{"compound": "monoclinic Ba2Zr6O13 (barium zirconium oxide)", "space_group": "C2/m, monoclinic", "system": "(100)-oriented surface, outermost layer half a plane of O, subsurface Ba", "method": "DFT (r2SCAN)", "surface energy γ [J/m2]": 0.75}
{"compound": "monoclinic Ba-Mg-In compound Ba3Mg7In4 (100)", "space_group": "C2/m, monoclinic", "system": "outermost layer Ba, subsurface Mg", "method": "DFT (r2SCAN)", "surface energy γ [J/m2]": 0.61}
{"compound": "orthorhombic YAgSe2 (yttrium silver selenide)", "space_group": "P2_12_12_1, orthorhombic", "system": "(001)-oriented surface, outermost layer Se, subsurface YAg, Se and Se", "method": "DFT (r2SCAN)", "surface energy γ [J/m2]": 0.53}
{"compound": "orthorhombic YRhGe (yttrium rhodium germanide)", "space_group": "Pnma, orthorhombic", "system": "(001)-oriented surface, outermost layer Y, subsurface Ge", "method": "DFT (r2SCAN)", "surface energy γ [J/m2]": 1.67}
{"compound": "Cu7Ge", "space_group": "Fm-3m", "system": "(110) surface, ending in half a plane of Cu over Cu3Ge", "method": "DFT (r2SCAN)", "surface energy γ [J/m2]": 1.56}
{"compound": "cubic V6Ni16Si7 (vanadium nickel silicide)", "space_group": "Fm-3m, cubic", "system": "(100)-oriented surface, outermost layer half a plane of Si, subsurface V", "method": "DFT (r2SCAN)", "surface energy γ [J/m2]": 2.42}
{"compound": "half-Heusler TiIrSb (100)", "system": "outermost layer half a plane of Ir, subsurface TiSb", "method": "DFT (r2SCAN)", "surface energy γ [J/m2]": 2.02}
{"compound": "monoclinic K4B10O15(OH)4 (100)", "space_group": "C2/c, monoclinic", "system": "outermost layer H, subsurface half a plane of O, B, K, half a plane of O, O and O", "method": "DFT (r2SCAN)", "surface energy γ [J/m2]": 0.40}
{"compound": "Sc4Te5Se", "space_group": "C2/m", "system": "(20-1) surface, ending in half a plane of Te over 2 Sc", "method": "r²SCAN+rVV10", "surface energy γ [J/m2]": 0.62}
{"compound": "hcp Mg (0001)", "space_group": "P6_3/mmc, hexagonal", "system": "outermost layer Mg, subsurface Mg", "observed": "Mg (P63/mmc): mean surface energy 0.79 J/m²", "method": "DFT (r2SCAN)", "surface energy γ [J/m2]": 0.61}
{"compound": "orthorhombic LaNiGe2 (lanthanum nickel germanide)", "space_group": "Cmcm, orthorhombic", "system": "(001)-oriented surface, outermost layer LaNiGe2, subsurface LaNiGe2", "method": "DFT (r2SCAN)", "surface energy γ [J/m2]": 1.12}
{"compound": "NdPS", "space_group": "Pnma", "system": "(101) surface, ending in Nd over Nd and S", "method": "DFT (r2SCAN)", "surface energy γ [J/m2]": 0.66}
{"compound": "Heusler HoPd2Sn (100)", "system": "outermost layer half a plane of Pd, subsurface HoSn", "method": "DFT (r2SCAN)", "surface energy γ [J/m2]": 1.33}
{"compound": "MnIr8", "space_group": "I4/mmm", "system": "(301) surface, ending in MnIr8 over MnIr8", "method": "DFT (r2SCAN)", "surface energy γ [J/m2]": 2.44}
{"compound": "monoclinic C9H7AgBF4N7 (001)", "space_group": "P2_1/m, monoclinic", "system": "outermost layer 2 F, subsurface B", "method": "r²SCAN+rVV10", "surface energy γ [J/m2]": 0.22}
{"compound": "monoclinic Pd-Sn compound Pd3Sn4 (001)", "space_group": "C2/m, monoclinic", "system": "outermost layer PdSn, subsurface Sn", "method": "DFT (r2SCAN)", "surface energy γ [J/m2]": 0.87}